Simulation summary

Calculations on monoclinic Ni3Al4 (C2/m, monoclinic) (uniaxially strained by +2% along [010]) with PBE+rVV10L yield a density of states within about 0.2 eV of the Fermi energy of 0.498 states/eV per atom.
Calculations on trigonal GaAl2BSb4 (P3m1, trigonal) with r2SCAN meta-GGA yield a density of states within about 0.2 eV of the Fermi energy of 0.033 states/eV per atom.
Calculations on trigonal WMo3N4 (P-3m1, trigonal) ((0001) in-plane biaxial strain of +2%) with TPSS yield a density of states within about 0.2 eV of the Fermi energy of 0.387 states/eV per atom.
Calculations on hexagonal Au3In (P-6m2, hexagonal) with GGA-PBEsol yield a density of states within about 0.2 eV of the Fermi energy of 0.262 states/eV per atom and a relative total energy (P-3m1 phase taken as zero) of 6.83 meV per atom.
Calculations on CuPt-ordered Ga2AsSb ((0001) in-plane biaxial strain of -2.25%) with RPBE yield a density of states within about 0.2 eV of the Fermi energy of 0.017 states/eV per atom.
With r2SCAN meta-GGA, we obtain for cubic perovskite SrNbO3 (Pm-3m) (-0.5% biaxial strain in the (001) plane) (remark: doubtful) a density of states within about 0.2 eV of the Fermi energy of 0.240 states/eV per atom.
With GGA-PBE, we obtain for tetragonal TiCd (P4/nmm, tetragonal) (fixed TiAg cell) a density of states within about 0.2 eV of the Fermi energy of 0.797 states/eV per atom.
Calculations on hexagonal yttrium orthoferrite (P6_3/mmc, hexagonal) with GGA-PBEsol (remark: not the ground state) yield a density of states within about 0.2 eV of the Fermi energy of 0.494 states/eV per atom, a DOS spin polarization near EF of 26.88 % and a highest spin moment of any atom of 3.147 Bohr magnetons.
With vdW-DF, we obtain for orthorhombic Pt2GeSi (Pmn2_1, orthorhombic) ((010) in-plane biaxial strain of +0.5%) a density of states within about 0.2 eV of the Fermi energy of 0.234 states/eV per atom.
With GGA-PBE, we obtain for a 2D sheet of BiVTe3 a density of states within about 0.2 eV of the Fermi energy of 0.537 states/eV per atom, a DOS spin polarization near EF of 99.71 % and a highest spin moment of any atom of 2.059 Bohr magnetons.
Calculations on B2 PdAl with GGA-PBEsol (remark: doubtful: the run may have ended in a false, metastable or unconverged electronic or spin state) yield a density of states within about 0.2 eV of the Fermi energy of 0.474 states/eV per atom and an average vF of 5.848 10⁵ m/s.
Calculations on cubic CrFeCoSi (F-43m, cubic) (pressure: 10 GPa) with GGA-PBEsol yield a density of states within about 0.2 eV of the Fermi energy of 0.906 states/eV per atom, an average vF of 1.666 10⁵ m/s, a DOS spin polarization near EF of 12.36 % and a highest spin moment of any atom of 2.157 Bohr magnetons.
Calculations on orthorhombic Ag3Cd3Sn2 (Pmm2, orthorhombic) with GGA-PBEsol yield a density of states within about 0.2 eV of the Fermi energy of 0.319 states/eV per atom.
With r2SCAN meta-GGA, we obtain for AuPdSnBi (P3m1) a density of states within about 0.2 eV of the Fermi energy of 0.405 states/eV per atom.
Calculations on cubic LiCrRu2 (Fm-3m, cubic) ((001) in-plane biaxial strain of +1%) with GGA-PBEsol yield a density of states within about 0.2 eV of the Fermi energy of 0.802 states/eV per atom, an average vF of 3.504 10⁵ m/s, a strain energy per atom of 2.385 meV per atom and a mean in-plane stress (negative in compression) of 3.142 GPa.
With GGA-PBE, we obtain for tetragonal Cu2CdSiO4 (P4mm, tetragonal) a density of states within about 0.2 eV of the Fermi energy of 0.502 states/eV per atom.
Calculations on monoclinic ZrHfSi2 (P2_1/m, monoclinic) (fixed ZrTiSi2 cell) with GGA-PBEsol yield a density of states within about 0.2 eV of the Fermi energy of 0.229 states/eV per atom.
Calculations on orthorhombic ZrTiH2 (Pmmm, orthorhombic) (uniaxially strained by +3% along [010]) with GGA-PBE yield a density of states within about 0.2 eV of the Fermi energy of 0.602 states/eV per atom and an average vF of 2.799 10⁵ m/s.
With optB88-vdW, we obtain for cubic hafnium (Im-3m, cubic) a density of states within about 0.2 eV of the Fermi energy of 1.919 states/eV per atom and an average vF of 3.896 10⁵ m/s.
Calculations on rhombohedral SnBi (R-3m, rhombohedral) with GGA-PBE yield a density of states within about 0.2 eV of the Fermi energy of 0.604 states/eV per atom, an average vF of 11.45 10⁵ m/s and a relative total energy (Cmce phase taken as zero) of 68.39 meV per atom.
As measured, MnN (θ, tetragonally distorted rocksalt, I4/mmm) has an ordered moment of 3.3 μB (for Mn, 298 K, neutron powder diffraction). With GGA-PBEsol, we obtain for cubic manganese mononitride (Fm-3m, cubic) (remark: not the ground state) a density of states within about 0.2 eV of the Fermi energy of 0.602 states/eV per atom, an average vF of 5.082 10⁵ m/s, a DOS spin polarization near EF of -19.73 %, a Hill shear modulus of 158.7 GPa, an elastic tensor component C44 of 143.1 GPa and a highest spin moment of any atom of 2.513 Bohr magnetons.
With DFT-LDA, we obtain for rhombohedral TiNiSi4 (R-3m, rhombohedral) a density of states within about 0.2 eV of the Fermi energy of 0.347 states/eV per atom.
With GGA-PBEsol, we obtain for rhombohedral Li2TaNbS6 (R-3, rhombohedral) (remark: doubtful) a density of states within about 0.2 eV of the Fermi energy of 0.056 states/eV per atom.
Calculations on hexagonal titanium diboride ((11-20) in-plane biaxial strain of -1%) with GGA-PBEsol yield a density of states within about 0.2 eV of the Fermi energy of 0.120 states/eV per atom, a strain energy per atom of 3.636 meV per atom and a mean in-plane stress (negative in compression) of -6.901 GPa.
Calculations on trigonal NiAuCu2In2 (P3m1, trigonal) with rSCAN yield a density of states within about 0.2 eV of the Fermi energy of 0.279 states/eV per atom.
With r2SCAN meta-GGA, we obtain for Tl2CO (P3m1) a density of states within about 0.2 eV of the Fermi energy of 0.209 states/eV per atom and an average vF of 4.316 10⁵ m/s.
Calculations on orthorhombic Cd2Sn2STe3 (Pmmm, orthorhombic) with GGA-PBE yield a density of states within about 0.2 eV of the Fermi energy of 0.212 states/eV per atom.
With GGA-PBE, we obtain for monoclinic BaNi2GeAs (C2/m, monoclinic) (uniaxially strained by +2% along [010], zero transverse strain) a density of states within about 0.2 eV of the Fermi energy of 0.645 states/eV per atom.
With DFT-LDA, we obtain for NbN (P63mc) a density of states within about 0.2 eV of the Fermi energy of 0.295 states/eV per atom and an average vF of 3.445 10⁵ m/s.
Calculations on monoclinic SrCaNi4As4 (C2/m, monoclinic) (uniaxially strained by +3% along [100]) with GGA-PBE yield a density of states within about 0.2 eV of the Fermi energy of 0.565 states/eV per atom.
Calculations on cubic Eu2HgBi (Fm-3m, cubic) with GGA-PBEsol (remark: doubtful) yield a density of states within about 0.2 eV of the Fermi energy of 0.880 states/eV per atom and a DOS spin polarization near EF of 48.61 %.
With DFT-LDA, we obtain for V2GeO (Cmmm) (at 16 GPa) a density of states within about 0.2 eV of the Fermi energy of 0.548 states/eV per atom.